bare m-HfO2(001) surface, surface Hf atom (bonded to 6 O and H; 1.2 Å below the adsorbate-free surface's top heavy atom) beside intact adsorbed trisilylamine, surface coverage 0.95 nm⁻² by r²SCAN+rVV10 (remark: the surface is metastable, as it has a lower form; at best metastable, as a reacted form is lower; a bond of the surface opens) → distance from Hf to its nearest bonded O neighbour 1.99 Å, max. Hf-O bond distance 2.32 Å, length of the Hf–H bond 2.24 Å